Crystal & System & Functional & Remark & Adsorption energy (negative if bound) [eV] \\
\hline
MeOH adsorbed on chlorinated monoclinic HfO2(-111), with 2.3 terminal Cl and 6.9 bridging Cl per nm² & molecular adsorption, coverage 0.76 nm⁻² & rev-vdW-DF2//r²SCAN+rVV10 & not checked against measurements & -0.44 \\
1,3-dimethylimidazol-2-ylidene adsorbed on β-Si3N4(0001) with 6.0 NH2 and 6.0 NH per nm² & molecular adsorption, coverage 0.67 nm⁻² & ωB97M-V//r²SCAN+rVV10 & not checked against measurements & -0.64 \\